Computed values

Crystal	Space group	System	Method	E<sub>vac</sub> − E<sub>F</sub> [eV]
LuRu<sub>2</sub>Ga	#225	(331)-oriented surface	r2SCAN meta-GGA	3.58
Zr<sub>3</sub>P	#63	(170)-oriented surface	r2SCAN meta-GGA	3.61
PdInSn	#69	(001)-oriented surface	r2SCAN meta-GGA	4.22
Ru<sub>4</sub>Be<sub>3</sub>Si	#123	(112)-oriented surface	r2SCAN meta-GGA	4.88
Ti3P	Cmcm	(112) surface	DFT (PBEsol)	3.99
ThNi<sub>2</sub>RuBe<sub>2</sub>	#65	(150)-oriented surface, without spin polarization	r2SCAN meta-GGA	3.65
Hf3P	Cmcm	(112) surface	r2SCAN meta-GGA	3.91
TiRu<sub>6</sub>Si<sub>5</sub>	#65	(100)-oriented surface	r2SCAN meta-GGA	4.82